Simulation summary

(2×1) Si(100) with one bromine atom chemisorbed on each atom of the surface dimers, etch step (*Si)2SiBr2 + HCl(g) → (*Si)SiBr2Cl + *SiH (HCl breaking the Si-Si back bond; once the site has reacted with 1 Br2), in-plane cell area of 1.18 nm² by r2SCAN+rVV10 (remark: includes the strain of a crowded layer; its k-points omit Γ, so the gap may be too wide; one ligand starts as a bridge to another atom) -> computed band gap of the thin slab before the reaction step, including surface states 1.41 eV, computed gap between the highest occupied and lowest unoccupied levels of the thin slab at the TS, including surface states 1.29 eV, computed electronic gap of the thin slab model with surface-bound products, counting surface states 1.58 eV
H-covered AlN(0001), neutral Y atom on Al's site, 0.75 ML H (per top-layer atom), cell area 1.00 nm² by HSE06-D3(BJ)//r2SCAN+rVV10 (remark: includes a rearrangement of the surface; its k-points omit Γ, so the gap may be too wide) -> computed gap of the thin slab with its surface states (with Y in the top atomic layer (a covered site)) 5.02 eV, highest occupied level of the slab (with Y in the top atomic layer (a covered site), relative to vacuum) -7.88 eV, lowest unoccupied level of the slab (with Y in the top atomic layer (a covered site), relative to vacuum) -2.86 eV, computed gap of the thin slab with its surface states (with Y in the top atomic layer (a threefold site)) 5.04 eV, highest occupied level of the slab (with Y in the top atomic layer (a threefold site), relative to vacuum) -7.83 eV, lowest unoccupied level of the slab (with Y in the top atomic layer (a threefold site), relative to vacuum) -2.80 eV
otherwise H-covered Si(001)-2×1, with its top layer of Ge, reaction GeH2C4H9* → GeH3* + CH2C(CH3)2(g) (β-hydride elimination; the group's β H atom goes to the Ge atom that bore the alkyl) at the two atoms of one dimer (Ge-GeH2C4H9 and Ge-H), simulation cell of area 2.36 nm² by HSE06-D3(BJ)//r2SCAN+rVV10 (remark: its k-points omit Γ, so the gap may be too wide) -> computed thin-slab band gap including surface states before the reaction 2.45 eV, position of the slab's highest filled level on the vacuum scale prior to the reaction step -5.38 eV, slab ε_LUMO referenced to the vacuum level (before reaction) -2.93 eV, computed gap between the highest occupied and lowest unoccupied levels of the thin slab at the transition state (surface states included) 2.01 eV, computed post-reaction bandgap of the thin slab with surface states included and any volatile product desorbed 2.45 eV, vacuum-referenced highest occupied level of the reacted slab once any volatile product has desorbed -5.52 eV
rutile-type GeO2(110) bearing 5.6 terminal F/nm² and 5.6 bridging F/nm² after fluorination, etch step *GeF + *O + HF(g) + HF(g) → *GeF-F + *O-H + HF(g) (HF splitting its H-F bond over GeF and O, with a second HF as the proton's relay), in-plane cell area of 1.07 nm² by HSE06-D3(BJ)//r2SCAN+rVV10 (remark: other bonds change too; sensitive to the slab's thickness) -> computed gap between the highest occupied and lowest unoccupied levels of the thin slab at the TS, including surface states 3.90 eV
AlN(10-10), with one NH2 on each top Al and one H on each top N, etch step *Al + *NH2 + HCl(g) → *Al-Cl + NH3(g) (HCl turning NH2 into NH3; once the site has reacted with 1 HCl), 0.93 nm² cell by HSE06-D3(BJ)//r2SCAN+rVV10 -> computed band gap of the thin slab before the reaction step, including surface states 4.63 eV, vacuum-referenced highest occupied eigenvalue of the slab prior to the step -6.24 eV, position of the slab's lowest empty level prior to reaction, with the vacuum level set to zero -1.60 eV
amorphous SiO2 surface with 4.1 OH groups per square nanometer, reaction O-H* + O-La(C5H5)2* → (O)2La(C5H5)* + CpH (later ligand exchange; following O-H* + LaCp3 → O-La(C5H5)2* + CpH; the grafted La is bonded to one O and two OH of the surface), simulation cell of area 1.45 nm² by HSE06-D3(BJ)//r2SCAN+rVV10 (remark: one patch of a glass that a learned potential made) -> computed thin-slab band gap including surface states before the reaction 4.58 eV, position of the slab's highest filled level on the vacuum scale prior to the reaction step -6.28 eV, slab ε_LUMO referenced to the vacuum level (before reaction) -1.70 eV, computed gap between the highest occupied and lowest unoccupied levels of the thin slab at the transition state (surface states included) 4.50 eV, computed post-reaction bandgap of the thin slab with surface states included and any volatile product desorbed 4.59 eV, vacuum-referenced highest occupied level of the reacted slab once any volatile product has desorbed -6.58 eV
amorphous Si2N2O with 1.7 NH2, 3.4 OH and 3.4 NH per nm², etch step (*NH)2(*O)Si(OH) + HF(g) + H2O(g) → (*NH)2SiF(OH) + *OH + H2O(g) (HF breaking the Si-O back bond, with H2O as the proton's relay), at the Si that starts bonded to O at 1.62, O at 1.66, N at 1.70 and N at 1.73 Å, whose 1.66 Å bond breaks, 1.18 nm² cell by HSE06-D3(BJ)//r2SCAN+rVV10 (remark: one patch of a glass that a learned potential made; one site of one small amorphous model; the surface is metastable, as it has a lower form) -> computed band gap of the thin slab before the reaction step, including surface states 5.19 eV, vacuum-referenced highest occupied eigenvalue of the slab prior to the step -6.25 eV, position of the slab's lowest empty level prior to reaction, with the vacuum level set to zero -1.06 eV, computed gap between the highest occupied and lowest unoccupied levels of the thin slab at the TS, including surface states 4.98 eV
hydroxylated α-Al2O3(0001) slab carrying 15.3 bridging OH groups per square nanometre, reaction O-GaMe2* + H2O → O-GaMe(OH)* + CH4 (co-reactant's ligand exchange; following O-H* + GaMe3 → O-GaMe2* + CH4; the grafted Ga is bonded to one O and one OH of the surface), simulation cell of area 1.37 nm² by HSE06-D3(BJ)//r2SCAN+rVV10 -> computed thin-slab band gap including surface states before the reaction 5.69 eV, position of the slab's highest filled level on the vacuum scale prior to the reaction step -6.55 eV, slab ε_LUMO referenced to the vacuum level (before reaction) -0.87 eV, computed gap between the highest occupied and lowest unoccupied levels of the thin slab at the transition state (surface states included) 5.39 eV, computed post-reaction bandgap of the thin slab with surface states included and any volatile product desorbed 5.81 eV, vacuum-referenced highest occupied level of the reacted slab once any volatile product has desorbed -6.88 eV
bare GaSb(110) slab, etch step *Ga + *SbH2 + HBr(g) → *Ga-Br + SbH3(g) (HBr turning SbH2 into SbH3; once the site has reacted with 2 HBr), in-plane cell area of 1.58 nm² by HSE06-D3(BJ)//r2SCAN+rVV10 (remark: its k-points omit Γ, so the gap may be too wide) -> computed band gap of the thin slab before the reaction step, including surface states 1.64 eV, vacuum-referenced highest occupied eigenvalue of the slab prior to the step -5.62 eV, position of the slab's lowest empty level prior to reaction, with the vacuum level set to zero -3.98 eV, computed HOMO–LUMO gap of the thin slab after the step (including surface states, any gaseous product removed) 1.61 eV, vacuum-referenced energy of the slab's highest occupied state after reaction and desorption of any volatile product -5.93 eV, E_LUMO − E_vac of the slab (after the step, any gaseous product desorbed) -4.31 eV
amorphous HfO2 surface with 6.7 OH groups per square nanometer, reaction O-ZrCl3* + H2O → O-ZrCl2(OH)* + HCl (co-reactant's ligand exchange; following O-H* + ZrCl4 → O-ZrCl3* + HCl; the grafted Zr is bonded to one O and one OH of the surface), simulation cell of area 1.19 nm² by r2SCAN+rVV10 (remark: one patch of a glass that a learned potential made) -> computed thin-slab band gap including surface states before the reaction 3.96 eV, computed post-reaction bandgap of the thin slab with surface states included and any volatile product desorbed 4.27 eV
hydrogen-terminated germanium (111) with one Ge-H bond per top-layer atom, etch step Cl2(g) → Cl (on a further Ge) + Cl (on a further Ge), with the surface's Ge-Ge and Ge-Ge parted, and Ge-H formed (the first reaction of Cl2 near the Ge-Ge back bond of (*Ge)GeCl3; once the site has reacted with 2 HCl), in-plane cell area of 1.25 nm² by HSE06-D3(BJ)//r2SCAN+rVV10 (remark: its k-points omit Γ, so the gap may be too wide) -> computed band gap of the thin slab before the reaction step, including surface states 1.43 eV, vacuum-referenced highest occupied eigenvalue of the slab prior to the step -5.59 eV, position of the slab's lowest empty level prior to reaction, with the vacuum level set to zero -4.16 eV, computed electronic gap of the thin slab model with surface-bound products, counting surface states 1.17 eV
amorphous Si3N4 with NH2 and NH surface densities of 4.3 and 4.3 nm⁻², etch step (*N)3Si(OH) + H2O(g) + H2O(g) → (*N)2Si(OH)2 + *NH + H2O(g) (H2O breaking the Si-N back bond, with a second H2O as the proton's relay), cleavage of the 1.75 Å bond of the Si initially coordinated by O at 1.65 Å and N at 1.74, 1.75 and 1.77 Å, cell area 1.16 nm² by r2SCAN+rVV10 (remark: its edge-sharing tetrahedra may be unusually reactive; one patch of a glass that a learned potential made; one site of one small amorphous model; the surface is metastable, as it has a lower form) -> computed HOMO–LUMO gap of the thin slab after the step (including surface states, any gaseous product removed) 3.87 eV